Calculated properties

compound; space group; case; theory; E_form [eV/atom]
AlO(NO3); Pca21; -; r2SCAN+rVV10; -1.49
SrScO2; P21/m; -; DFT (r2SCAN); -3.15
Al3CdSb5; P63/mmc, #194; -; r2SCAN+rVV10; 0.08
BiCu4O4; P1, #1; -; r2SCAN+rVV10; -0.76
CaGaO4Sc; P212121, #19; no spin; r2SCAN+U; -3.09
CaMn2N3; P2/c, #13; -; DFT (r2SCAN); -0.53
FeIrV2; P-3c1, #165; -; DFT (r2SCAN); -0.36
RhVOF4; P-1; -; r2SCAN+U; -2.35
AcFeO6SrTa; P1, #1; -; r2SCAN+U; -3.16
InLaNiO6Ru; P4/nmm, #129; -; r2SCAN+U; -1.80
NbO6SrW; P4/mmm, #123; -; DFT (r2SCAN); -2.83
BIr5Re4; P-6m2, #187; -; DFT (r2SCAN); -0.20
Fe8Nb3Zn; R3m, #160; -; DFT (r2SCAN); -0.02
BiIn5Se; P321, #150; -; r2SCAN+rVV10; -0.11
IrLi2Se5Te; P21, #4; -; DFT (r2SCAN); -0.56
CoFe8Rh6Ru; Pm-3m, #221; -; DFT (r2SCAN); -0.20